crystal; space group; theory; m_e* [m0]
BiNS2Cl6; Immm, orthorhombic; r2SCAN+D3(BJ); 0.42